## MgZn5Se2Te4 (P3m1), -1.2% biaxial strain in the (0001) plane
GLLB-SC results
CBM effective mass: 0.14 mₑ

## scheelite-type CaMoO4 (I41/a)
DFT (PBEsol) results
CBM effective mass: 2.58 mₑ

## Ge2OF2 (#137)
DFT (r2SCAN) results
remark: doubtful: it relaxed to a cell whose proportions differ from the given one's by over 8%
CBM effective mass: 0.83 mₑ

## Sc2Mg2S3Te2 (#164)
rSCAN results
CBM effective mass: 2.42 mₑ

## Ga4Se3S (Cm), +1.5% shear strain between [010] and [100]
PBEsol+D3(BJ) results
CBM effective mass: 0.14 mₑ

## Pb4CdS5 (#139)
DFT (r2SCAN) results
CBM effective mass: 0.26 mₑ

## C5H5ClIN (#11), -0.75% uniaxial strain along [001]
HSE06+D3 results
remark: doubtful
CBM effective mass: 2.83 mₑ

## Hg2PdK2Cl8 (#12), +3% biaxial strain in the (100) plane
GLLB-SC results
remark: doubtful
CBM effective mass: 2.69 mₑ

## AlIn2P2As (#156), -1.6% biaxial strain in the (0001) plane
LAK results
remark: doubtful
CBM effective mass: 0.14 mₑ

## Al2AgCuTe4 (#39)
DFT (PBEsol) results
remark: doubtful: the gap is so narrow that the bands may be inverted
CBM effective mass: 0.09 mₑ

## Al3Ga2As5 (#8)
DFT (r2SCAN) results
remark: doubtful
CBM effective mass: 0.34 mₑ

## orthorhombic perovskite barium titanate
WC results
CBM effective mass: 0.67 mₑ
observed: BaTiO3 (P4mm): electron mass 6.5 m_e

## SnZrLaKO6 (#82), +2% biaxial strain in the (110) plane, other dimensions held
DFT (r2SCAN) results
remark: doubtful
CBM effective mass: 0.72 mₑ

## C3H6N10O3 (#1), at 2 GPa
HSE06+D3(BJ) results
remark: doubtful
CBM effective mass: 4.98 mₑ

## 36H-silicon carbide, -1.5% biaxial strain in the (0001) plane
DFT (r2SCAN) results
CBM effective mass: 0.52 mₑ
observed: unstrained SiC (phase not stated): electron mass 0.6 m_e (mean value)

## Au2BiLuBa2Te6 (#12)
MVS results
CBM effective mass: 0.35 mₑ

## PtZr3S8 (#164)
vdW-DF-cx results
CBM effective mass: 0.60 mₑ

## HgCdSSe (#119)
DFT (r2SCAN) results
remark: doubtful: the gap is so narrow that the bands may be inverted
CBM effective mass: 0.03 mₑ

## InCuSi2O6 (#146), +1% biaxial strain in the (0001) plane
hybrid DFT (HSE06) results
CBM effective mass: 0.36 mₑ

## CuAgRb2Te2 (#187), on the lattice of K2AgCuTe2
DFT (PBEsol) results
CBM effective mass: 0.08 mₑ

## Al4GaInSe6 (#8)
rev-vdW-DF2 results
CBM effective mass: 0.26 mₑ

## C2N2Se3 (#62)
rVV10 results
CBM effective mass: 0.70 mₑ

## Na2CN2 (disodium cyanamide) (#12)
TASK results
CBM effective mass: 0.66 mₑ

## Be2CaNa2F8 (#166)
DFT (r2SCAN) results
CBM effective mass: 0.62 mₑ

## NbLi7O6 (#146), +2% biaxial strain in the (11-20) plane
DFT (r2SCAN) results
remark: doubtful
CBM effective mass: 2.96 mₑ

## InGaZnO4 (IGZO) (#160), +3% biaxial strain in the (11-20) plane
GAM results
CBM effective mass: 0.17 mₑ
observed: unstrained InGaZnO4 (amorphous): electron mass 0.34 m_e

## Ca4Sb2S (#139)
rev-vdW-DF2 results
CBM effective mass: 0.28 mₑ

## Mg4KPAs2 (#123), at 4 GPa
DFT-LDA results
CBM effective mass: 0.35 mₑ

## SeO2 (selenium dioxide) (#19), +1.2% shear strain between [100] and [001]
rev-vdW-DF2 results
CBM effective mass: 0.85 mₑ

## LiS (I4/mmm)
DFT-LDA results
CBM effective mass: 0.53 mₑ

## Al3In4Sb4As3 (#44)
hybrid DFT (HSE06) results
CBM effective mass: 0.06 mₑ

## C6H2Br2N2O (#19), at 4 GPa
DFT-LDA results
CBM effective mass: 3.22 mₑ